Simulation summary

Crystal, Space group, System, Theory, Remark, Result
orthorhombic calcium titanate, Pnma, holes, r²SCAN + SOC, -, absolute Seebeck coefficient S(T = 600 K) at doping level N = 1e+18 cm⁻³ 868 μV K⁻¹; absolute Seebeck coefficient S(T = 600 K) at doping level N = 1e+19 cm⁻³ 670 μV K⁻¹; absolute Seebeck coefficient S(T = 600 K) at doping level N = 1e+20 cm⁻³ 472 μV K⁻¹; absolute Seebeck coefficient S(T = 600 K) at doping level N = 1e+21 cm⁻³ 276 μV K⁻¹
hexagonal perovskite Ba3MgSb2O9, -, n-type carriers, r²SCAN + SOC, -, absolute Seebeck coefficient S(T = 600 K) at doping level N = 1e+18 cm⁻³ -473 μV K⁻¹; absolute Seebeck coefficient S(T = 600 K) at doping level N = 1e+19 cm⁻³ -278 μV K⁻¹; absolute Seebeck coefficient S(T = 600 K) at doping level N = 1e+20 cm⁻³ -111 μV K⁻¹
wurtz-kesterite Li2ZnSnSe4, -, holes, r²SCAN + SOC, -, absolute Seebeck coefficient S(T = 600 K) at doping level N = 1e+18 cm⁻³ 632 μV K⁻¹; absolute Seebeck coefficient S(T = 600 K) at doping level N = 1e+19 cm⁻³ 435 μV K⁻¹; absolute Seebeck coefficient S(T = 600 K) at doping level N = 1e+20 cm⁻³ 246 μV K⁻¹; absolute Seebeck coefficient S(T = 600 K) at doping level N = 1e+21 cm⁻³ 87 μV K⁻¹
Ba2VO2F5, P-1, holes, r²SCAN + SOC, "The holes are so heavy that they may hop rather than move in bands, which the calculation assumes", absolute Seebeck coefficient S(T = 600 K) at doping level N = 1e+18 cm⁻³ 785 μV K⁻¹; absolute Seebeck coefficient S(T = 600 K) at doping level N = 1e+19 cm⁻³ 587 μV K⁻¹; absolute Seebeck coefficient S(T = 600 K) at doping level N = 1e+20 cm⁻³ 388 μV K⁻¹; absolute Seebeck coefficient S(T = 600 K) at doping level N = 1e+21 cm⁻³ 187 μV K⁻¹
trigonal ordered W0.5Mo0.5Se2, P-3m1, n-type carriers, HSE06 + SOC, -, absolute Seebeck coefficient S(T = 600 K) at doping level N = 1e+18 cm⁻³ -678 μV K⁻¹; absolute Seebeck coefficient S(T = 600 K) at doping level N = 1e+19 cm⁻³ -480 μV K⁻¹; absolute Seebeck coefficient S(T = 600 K) at doping level N = 1e+20 cm⁻³ -285 μV K⁻¹; absolute Seebeck coefficient S(T = 600 K) at doping level N = 1e+21 cm⁻³ -114 μV K⁻¹
orthorhombic Al1 N1 O1 Zn1, Pca2_1, holes, r²SCAN + SOC, -, absolute Seebeck coefficient S(T = 600 K) at doping level N = 1e+18 cm⁻³ 750 μV K⁻¹; absolute Seebeck coefficient S(T = 600 K) at doping level N = 1e+19 cm⁻³ 552 μV K⁻¹; absolute Seebeck coefficient S(T = 600 K) at doping level N = 1e+20 cm⁻³ 354 μV K⁻¹; absolute Seebeck coefficient S(T = 600 K) at doping level N = 1e+21 cm⁻³ 161 μV K⁻¹
In2Se2S, I41md, holes, HSE06 + SOC, -, absolute Seebeck coefficient S(T = 600 K) at doping level N = 1e+18 cm⁻³ 650 μV K⁻¹; absolute Seebeck coefficient S(T = 600 K) at doping level N = 1e+19 cm⁻³ 453 μV K⁻¹; absolute Seebeck coefficient S(T = 600 K) at doping level N = 1e+20 cm⁻³ 270 μV K⁻¹; absolute Seebeck coefficient S(T = 600 K) at doping level N = 1e+21 cm⁻³ 117 μV K⁻¹
rhombohedral F6 Ir1 Sc1, R-3, holes, r²SCAN + SOC, "The holes are so heavy that they may hop rather than move in bands, which the calculation assumes", absolute Seebeck coefficient S(T = 600 K) at doping level N = 1e+18 cm⁻³ 823 μV K⁻¹; absolute Seebeck coefficient S(T = 600 K) at doping level N = 1e+19 cm⁻³ 624 μV K⁻¹; absolute Seebeck coefficient S(T = 600 K) at doping level N = 1e+20 cm⁻³ 426 μV K⁻¹; absolute Seebeck coefficient S(T = 600 K) at doping level N = 1e+21 cm⁻³ 228 μV K⁻¹
beta-SrCN2, R-3m, holes, HSE06 + SOC, -, absolute Seebeck coefficient S(T = 600 K) at doping level N = 1e+18 cm⁻³ 700 μV K⁻¹; absolute Seebeck coefficient S(T = 600 K) at doping level N = 1e+19 cm⁻³ 502 μV K⁻¹; absolute Seebeck coefficient S(T = 600 K) at doping level N = 1e+20 cm⁻³ 308 μV K⁻¹; absolute Seebeck coefficient S(T = 600 K) at doping level N = 1e+21 cm⁻³ 143 μV K⁻¹
orthorhombic Bi1 F6 La1, Amm2, n-type carriers, HSE06 + SOC, -, absolute Seebeck coefficient S(T = 600 K) at doping level N = 1e+18 cm⁻³ -677 μV K⁻¹; absolute Seebeck coefficient S(T = 600 K) at doping level N = 1e+19 cm⁻³ -479 μV K⁻¹; absolute Seebeck coefficient S(T = 600 K) at doping level N = 1e+20 cm⁻³ -283 μV K⁻¹; absolute Seebeck coefficient S(T = 600 K) at doping level N = 1e+21 cm⁻³ -114 μV K⁻¹
monoclinic Ag1 In1 S1 Te1, Cc, holes, r²SCAN + SOC, "The undoped crystal's own electrons and holes change the coefficient by 10 μV/K or more up to 10¹⁹ per cm³ at 900 K, and the second set's often at heavier doping and lower temperature too. Those values, of which some even have their sign reversed, hang on the gap, and on giving electrons and holes the same relaxation time. r2SCAN usually makes a gap too narrow. HSE06 gives these bands a gap of 1.09 eV", absolute Seebeck coefficient S(T = 600 K) at doping level N = 1e+18 cm⁻³ 582 μV K⁻¹; absolute Seebeck coefficient S(T = 600 K) at doping level N = 1e+19 cm⁻³ 396 μV K⁻¹; absolute Seebeck coefficient S(T = 600 K) at doping level N = 1e+20 cm⁻³ 227 μV K⁻¹; absolute Seebeck coefficient S(T = 600 K) at doping level N = 1e+21 cm⁻³ 106 μV K⁻¹
trigonal Cu1 Lu1 S2, P3m1, holes, r²SCAN + SOC, -, absolute Seebeck coefficient S(T = 600 K) at doping level N = 1e+18 cm⁻³ 646 μV K⁻¹; absolute Seebeck coefficient S(T = 600 K) at doping level N = 1e+19 cm⁻³ 449 μV K⁻¹; absolute Seebeck coefficient S(T = 600 K) at doping level N = 1e+20 cm⁻³ 262 μV K⁻¹; absolute Seebeck coefficient S(T = 600 K) at doping level N = 1e+21 cm⁻³ 119 μV K⁻¹
tetragonal F4 Pd1 Sr1, I4/mcm, n-type carriers, r²SCAN + SOC, -, absolute Seebeck coefficient S(T = 600 K) at doping level N = 1e+18 cm⁻³ -753 μV K⁻¹; absolute Seebeck coefficient S(T = 600 K) at doping level N = 1e+19 cm⁻³ -555 μV K⁻¹; absolute Seebeck coefficient S(T = 600 K) at doping level N = 1e+20 cm⁻³ -358 μV K⁻¹; absolute Seebeck coefficient S(T = 600 K) at doping level N = 1e+21 cm⁻³ -171 μV K⁻¹
cubic La2 O7 Pt2, Fd-3m, holes, HSE06 + SOC, "The holes are so heavy that they may hop rather than move in bands, which the calculation assumes", absolute Seebeck coefficient S(T = 600 K) at doping level N = 1e+18 cm⁻³ 854 μV K⁻¹; absolute Seebeck coefficient S(T = 600 K) at doping level N = 1e+19 cm⁻³ 656 μV K⁻¹; absolute Seebeck coefficient S(T = 600 K) at doping level N = 1e+20 cm⁻³ 458 μV K⁻¹; absolute Seebeck coefficient S(T = 600 K) at doping level N = 1e+21 cm⁻³ 259 μV K⁻¹
Cu2ZnGeTe4, I-4, holes, HSE06 + SOC, -, absolute Seebeck coefficient S(T = 600 K) at doping level N = 1e+18 cm⁻³ 222 μV K⁻¹; absolute Seebeck coefficient S(T = 600 K) at doping level N = 1e+19 cm⁻³ 312 μV K⁻¹; absolute Seebeck coefficient S(T = 600 K) at doping level N = 1e+20 cm⁻³ 147 μV K⁻¹; absolute Seebeck coefficient S(T = 600 K) at doping level N = 1e+21 cm⁻³ 55 μV K⁻¹
tetragonal Ba1 Ge3 Mg4, P4/mmm, holes, r²SCAN + SOC, "The undoped crystal's own electrons and holes change the coefficient by 10 μV/K or more up to 10²⁰ per cm³ at 300 K, up to 10²¹ at 600 K and up to 10²¹ at 900 K, and the second set's often at heavier doping and lower temperature too. Those values hang on the overlap, and on giving electrons and holes the same relaxation time. r2SCAN can close a real gap. HSE06 gives these bands no gap", absolute Seebeck coefficient S(T = 600 K) at doping level N = 1e+18 cm⁻³ 38 μV K⁻¹; absolute Seebeck coefficient S(T = 600 K) at doping level N = 1e+19 cm⁻³ 40 μV K⁻¹; absolute Seebeck coefficient S(T = 600 K) at doping level N = 1e+20 cm⁻³ 58 μV K⁻¹; absolute Seebeck coefficient S(T = 600 K) at doping level N = 1e+21 cm⁻³ 81 μV K⁻¹